trigonal Ga$_{2}$Au$_{2}$ScLa in P$\bar{3}$m1 by r2SCAN meta-GGA -> quadrupole coupling size (Sc) 8.33 MHz, highest NQR line (Sc) 1.79 MHz, field gradient Vzz (Ga) 8.33 ×10²¹ V/m², field gradient's asymmetry (Ga) 0.00, quadrupole coupling size (Ga) 34.4 MHz, highest NQR line (Ga) 17.2 MHz
orthorhombic sodium perchlorate (NaClO$_{4}$) in Pnma by r2SCAN meta-GGA -> quadrupole coupling size (Cl) 0.807 MHz, highest NQR line (Cl) 0.404 MHz
rhombohedral Au$_{6}$SrGe in R$\bar{3}$m by r2SCAN meta-GGA -> quadrupole coupling size (Ge) 66.0 MHz, highest NQR line (Ge) 11.0 MHz
ScMgPd2Ga2 in P-3m1 by r2SCAN meta-GGA -> quadrupole coupling size (Mg) 2.07 MHz, highest NQR line (Mg) 0.620 MHz, field gradient Vzz (Pd) 9.07 ×10²¹ V/m², field gradient's asymmetry (Pd) 0.00, quadrupole coupling size (Pd) 145 MHz, highest NQR line (Pd) 43.4 MHz
tetragonal ZnRhCoV in P4mm by r2SCAN meta-GGA -> quadrupole coupling size (Zn) 6.55 MHz, highest NQR line (Zn) 1.93 MHz
triclinic lithium bicarbonate (LiHCO$_{3}$) in P$\bar{1}$ by r2SCAN+rVV10 -> quadrupole coupling size (H) 0.142 MHz, highest NQR line (H) 0.114 MHz, field gradient Vzz (C) 2.82 ×10²¹ V/m², field gradient's asymmetry (C) 0.73
monoclinic Ga$_{2}$Au$_{6}$Ge in C2/m by r2SCAN meta-GGA -> quadrupole coupling size (Ge) 25.8 MHz, highest NQR line (Ge) 4.21 MHz
rhombohedral Cu$_{2}$Ni$_{3}$Ge$_{2}$ in R$\bar{3}$m by r2SCAN meta-GGA -> quadrupole coupling size (Ge) 49.7 MHz, highest NQR line (Ge) 8.28 MHz